Computed values

| Formula | Symmetry | Case | Method | Remark | Result |
|---|---|---|---|---|---|
| CCCCHO/Ru(10-11) | - | - | r2SCAN+rVV10//rev-vdW-DF2 | the same calculation in rev-vdW-DF2 missed its lab check | formation energy (against CH4(g), H2O(g) and H2(g)) 4.87 eV |
| WSi2 | I4/mmm | free-standing 0.77 nm diameter [001] nanowire, 27 atoms per repeat, as W9Si18, in a competing nonmagnetic state | r²SCAN | not checked against measurements; not relaxed again in its lowest spin state; another spin state competes; the k-mesh may miscount a channel; the magnetic state may be spurious | ballistic conductance per cross-sectional area (300 K, current along the wire) 1.39 ×10¹⁵ S/m² |
| InN | P63mc | I2 stacking fault on (0001) | HSE06 on r2SCAN geometries | - | step in an electron's potential energy across the fault (going towards the cation face) -0.228 eV |
| bare β-Si3N4(0001) | - | band of the twist of CH2 bonded to C and N (the lower in wavenumber of 2 such; one mode per cell) at the reacting site after the step Hf(NEtMe)4 → Hf(NEtMe)3* + NEtMe*, 1.5 nm² cell | PBEsol | not checked against measurements; the product may have lower forms; rough, from few k-points | infrared intensity (per cell, summed over both in-plane directions) 2.6 km/mol |
| ZrO2 (tetragonal, P42/nmc) with [Y] = 6.25% of cation sites, compensating [V_O] = 1.56% of O sites and the dopants filling consecutive cation planes normal to the FE-phase b axis one by one | - | Zr30Y2O63 supercell, cell shape and volume relaxed to zero stress | r2SCAN+rVV10 | - | volume per cation site 33.72 Å³ |
| hydrogen-terminated 4H-SiC (0001) with bilayer-height steps | - | reaction SiH4(g) + H* → SiH3* + H2(g) (exchange with a surface group; the molecule's Si atom gives one of its own H atoms to the leaving group, and takes the surface's) at a surface C atom at a step's edge, surface cell area 2.62 nm² | HSE06-D3(BJ)//r2SCAN+rVV10 | not checked against measurements; a higher saddle may lie on the way; the saddle covers only a later part of the step | activation barrier (from the adsorbed state) 3.31 eV; transition-state energy (relative to the separated reactants) 3.01 eV; reverse barrier (from the adsorbed products) 2.82 eV; overall barrier (largest rise from any state to a later one, desorption included) 3.31 eV |
| aluminum at the Σ13 (320)[001] symmetric tilt boundary of face-centered cubic Cu | - | most stable site, solute coverage of 1 atom per 0.69 nm² | r²SCAN | - | shortest Al-Cu distance from the solute 2.66 Å; Bader charge of the Al solute 1.37 e; Voronoi volume of the Al solute 13.6 Å³ |
| CH2C(CH2)NH2 on the Al-terminated (001) surface of θ-phase CuAl2 | - | - | rev-vdW-DF2 | - | net Bader charge on the adsorbate -0.77 e; work function change on adsorption (one adsorbate per 1.46 nm²) -0.50 eV; highest harmonic wavenumber of the adsorbate 3557 cm-1 |
| otherwise H-covered Si(001) with a (2×1) reconstruction | - | reaction PH2* + H* → PH* + H2(g) (elimination from an adsorbed fragment; the group's H leaves with the other site's H, and its P atom bonds to that site) at neighbouring atoms of two dimers in one row (Ge-PH2 and Ge-H), surface cell area 2.36 nm² | transition-state theory on RPBE//r2SCAN+rVV10 | not checked against measurements; a spin crossing wasn't calculated | log10 of the rate constant of crossing the barrier in s⁻¹ (400 °C) 0.4; log10 of the rate constant of crossing the barrier in s⁻¹ (600 °C) 3.8; log10 of the rate constant of crossing the barrier in s⁻¹ (800 °C) 5.9; log10 of the rate constant of crossing the barrier in s⁻¹ (1000 °C) 7.4 |
| rutile TiO2 | P4_2/mnm, #136 | Si(Ti) defect | DD-RSH-CAM | a charge may not be stable | emission width at 300 K (electron capture at charge +1) 0.79 eV |
| clean Co(0001) | - | surface Co atom (bonded to 2 H and 9 Co; 0.1 Å above the adsorbate-free surface's top heavy atom) beside reacted AsH3 (split into As (on Co) and 3 × H (on Co)), surface coverage 1.19 nm⁻² | PBEsol ΔSCF on r2SCAN+rVV10 geometries | its lab check passed, but had no case like this; other products may be lower; about the mean of a spin-split line | core-level Co 2p3/2 binding-energy shift (relative to the substrate's own line) -0.12 eV |
| the gas-phase dissociative ionization e⁻ + GeOI2 → GeOI + I⁺ + 2 e⁻ | - | - | PBE0-D3(BJ)//ωB97X-D3(BJ) | not checked against measurements | thermochemical threshold energy at 0 K 12.45 eV |
| gas-phase addition of H2 to MoOCl3 to form MoH(OH)Cl3 | - | - | transition-state theory with Eckart tunneling on CCSD(T)//ωB97X-D3(BJ) | not checked against measurements; may be far slower at low pressure; its basis overbinds saddles with such heavy atoms, so the barrier is probably too low | log10 of the rate constant in cm³ molecule⁻¹ s⁻¹ (100 °C, high-pressure limit) -35.8; log10 of the rate constant in cm³ molecule⁻¹ s⁻¹ (200 °C, high-pressure limit) -31.0; log10 of the rate constant in cm³ molecule⁻¹ s⁻¹ (300 °C, high-pressure limit) -27.9; log10 of the rate constant in cm³ molecule⁻¹ s⁻¹ (400 °C, high-pressure limit) -25.6 |
| β-ZrF4 (100) surface | - | ligand transfer F* + AlH(CH3)2 → H* + AlF(CH3)2, which hands H to a top Zr atom (originally bonded to 6 F), surface unit cell of 1.54 nm² | r2SCAN+rVV10 | - | zero-point correction to the activation barrier (from the adsorbed state) -0.03 eV; zero-point correction to the transition-state energy (relative to the separated reactants) 0.09 eV; zero-point correction to the adsorption energy before reaction 0.12 eV; zero-point correction to the reaction energy (from the separated reactants to the separated products) 0.01 eV |
| oxygen vacancy near the a-Al2O3/a-InGaZnO4 interface | - | z = 3.2 Å into a-Al2O3 (z = 0 at interface 1), bonding neighbors: 4 Al | TASK | one site in one model; one charge is only metastable; the same calculation in HSE06 missed its lab check | transition level above valence band of amorphous InGaZnO4 (+1/0) 2.80 eV |
| EtOH adsorbed on a free monolayer of MoS2 | - | undissociated, 0.72 molecules/nm² | HSE06-D3//r2SCAN+rVV10 | not checked against measurements | adsorption energy (negative if bound) -0.35 eV |
| neutral F atom interacting with a neutral La atom in vacuum | - | lowest-lying state found, classical elastic scattering, repulsive part of the interaction, vs. relative kinetic energy | scalar-relativistic r2SCAN | not checked against measurements; the basis may hold a barely bound electron too tightly | momentum-transfer cross section (at 3000 eV) 0.464 Å² |
| gas-phase reaction InMe(OH)2 → InMe(OH) + OH | - | - | a collision-limit estimate on r2SCAN-D4//PBE0-D3(BJ) | not checked against measurements | log10 of an upper bound on the high-pressure rate constant in s⁻¹ (200 °C) -20.6; log10 of an upper bound on the high-pressure rate constant in s⁻¹ (300 °C) -13.9; log10 of an upper bound on the high-pressure rate constant in s⁻¹ (400 °C) -9.1 |
| a-InZnO (In:Zn = 1:1) | - | O atom (bonded to 1 In and 3 Zn at 1.98 to 2.11 Å), defect-free quenched configuration #3 | r²SCAN | such values missed their lab check; a learned potential made the glass; the sign means little, as η is near 1 | quadrupole coupling C_Q of ¹⁷O 2.38 MHz; field-gradient asymmetry η 1 |
| gas-phase reaction Sn(NCO)4 → Sn(NCO)3 + NCO | - | - | ωB97M(2)//PBE0-D3(BJ) | not checked against measurements | bond dissociation enthalpy at 298 K 358.3 kJ/mol |
| HfI4 adsorbed at the bare (110) facet of RuAl | - | undissociated, 1.00 molecules/nm² | vdW-DF2 | partly dissociated, with a bond stretched by over 18% | shortest bond from adsorbate Hf to surface Ru 2.62 Å |
| gaseous TaCl(NH2)⁺ | - | triplet, cation of: amidochlorotantalum | ωB97X-D3(BJ) | a ground state's spin is unsure | Hirshfeld charge on the Ta atom 0.92 e; Hirshfeld charge on the Cl atom 0.00 e; Hirshfeld charge on the amido ligand 0.08 e; Hirshfeld spin population on the Ta atom 1.93; Hirshfeld spin population on the Cl atom 0.05; Hirshfeld spin population on the amido ligand 0.02 |
| TiPdGe | P-62m | r2SCAN structure | LAK + Boltzmann transport with a constant relaxation time | the same calculation in r2SCAN missed its lab check on Hall coefficients for a constant mean free path; the mean Hall coefficient's sign depends on the scattering that is assumed | ordinary weak-field Hall coefficient at 295 K (negative if electron-like) (field along a) 21.1 ×10⁻¹⁰ m³/C; ordinary weak-field Hall coefficient at 295 K (negative if electron-like) (field along c) 17.7 ×10⁻¹⁰ m³/C; ordinary weak-field Hall coefficient at 295 K (negative if electron-like) (averaged over directions) 20.0 ×10⁻¹⁰ m³/C |
| InGaZnO4 (amorphous, 6.9 surface OH per nm²) | - | F atom (no bond to the surface; accepting an H bond from O) of reacted NF3 (split into FNO (with O from the slab, with no bond to the surface), F (on Ga and Zn) and F (on Ga)), surface coverage 0.86 nm⁻² | HSE06 ΔSCF on r2SCAN+rVV10 geometries | not checked against measurements; one small patch, and a learned potential made the glass; the surface is metastable, as it has a lower form; other products may be lower; less sure, as electrons probably drifted into a level that the hole pulls down | core-level F 1s binding-energy shift (relative to F bonded to N in gaseous NF3) -5.75 eV |